Computed values

1. manganese(II) telluride (space group P63/mmc): WC+SOC density of electronic states g(E) within roughly 0.2 eV on either side of the Fermi level 0.417 states/eV per atom, average electron speed at the Fermi level 2.949 10⁵ m/s, maximum local spin moment 3.759 Bohr magnetons; vs expt.: ordered moment = 5 μB (NiAs type, for Mn)
2. titanium oxide (Ti4O5) (space group I4/m): rSCAN density of electronic states g(E) within roughly 0.2 eV on either side of the Fermi level 0.435 states/eV per atom
3. hexagonal dicobalt germanide (space group P63/mmc), at 4.5 GPa: DFT (PBEsol) density of electronic states g(E) within roughly 0.2 eV on either side of the Fermi level 1.027 states/eV per atom
4. palladium titanium nitride (PdTiN2) (space group P63/mmc): revPBE (remark: doubtful) density of electronic states g(E) within roughly 0.2 eV on either side of the Fermi level 0.411 states/eV per atom
5. Li4In2GaAs (space group R-3m), +1.6% uniaxial strain along [11-20], other dimensions held: DFT (PBEsol) density of electronic states g(E) within roughly 0.2 eV on either side of the Fermi level 0.292 states/eV per atom, strain-induced change in total energy 0.843 meV/atom, tension-positive uniaxial stress 1.137 GPa
6. tantalum tungsten selenide (TaWSe4) (space group P-6m2), +1.5% biaxial strain in the (0001) plane: DFT-LDA density of electronic states g(E) within roughly 0.2 eV on either side of the Fermi level 0.430 states/eV per atom
7. NbMoS3Se, 2D slab, -0.75% uniaxial strain along a shortest lattice vector: r2SCAN+rVV10 density of electronic states g(E) within roughly 0.2 eV on either side of the Fermi level 0.426 states/eV per atom
8. VSiCSn (space group R3m): vdW-DF-C09 density of electronic states g(E) within roughly 0.2 eV on either side of the Fermi level 0.688 states/eV per atom, average electron speed at the Fermi level 2.269 10⁵ m/s, spin polarization around the Fermi energy 46.28 %, maximum local spin moment 1.403 Bohr magnetons